Computed values

* (111) face of TiN with a full O adlayer, one-third H-capped, occupying the positions of the missing next N layer, Xe atom (no bond to the surface) of reacted XeF2 (split into Xe (with no bond to the surface) and 2 × F (on Ti)), coverage 1.08 per nm²: RPBE ΔSCF on r2SCAN+rVV10 geometries (remark: not checked against measurements; an idealized termination; other products may be lower; the hole is probably overscreened in this small cell) Xe 3d5/2 binding energy shift relative to Xe bonded to 2 F in gas-phase XeF2, with the work function of the adsorbate-free surface added -4.63 eV